Simulation summary

SG4 gives a (10-10) slab of Pd6AlSn2 [P-62m, hexagonal] (12.1 Å film) (remark: doubtful: it includes the strain energy of another functional's geometry) a specific surface energy of 1.5 J/m^2.
DFT (LDA) gives Al substituting for Ga in Hf4FeGa [P4/mcc] (1 in 4) (remark: doubtful: it includes the strain energy of another functional's geometry) an energy of substitution of 0.5 eV.
HLE17 gives a Se substitutional on S (Se_S) in rocksalt yttrium monosulfide [Fm-3m, cubic] (25% Se) a density of electronic states g(E) within roughly 0.4 eV on either side of the Fermi level of 0.499 states/eV per atom.
DFT (LDA) gives HfZrTi2Sn2S12 [P1, triclinic] an orientationally averaged effective hole mass (harmonic average) of 0.835 m_e.
PBE0 gives Li2BrI [Cm] a theoretical largest spacing between adjacent energy levels near the Fermi level of 5.984 eV and a theoretical E_LUMO − E_HOMO of 5.984 eV.
DFT-HSE06 gives Al2BiSbO8 [Cmmm, orthorhombic] (remark: doubtful) a theoretical largest spacing between adjacent energy levels near the Fermi level of 2.107 eV.
r2SCAN+SOC predicts that a neutral Pt antisite on the Sb site (Pt_Sb) in SrPt5Sb [P-1, triclinic] (42-atom cell, from the pure elements) (remark: doubtful: it includes the strain energy of another functional's geometry) has a formation enthalpy of 2.0 eV.
MVS gives a Pb substitutional on Nb (Pb_Nb) (site 2 of 2) in Ta2Nb3VN6 [P-6m2, hexagonal] (1 in 12) a density of electronic states g(E) within roughly 0.4 eV on either side of the Fermi level of 0.263 states/eV per atom.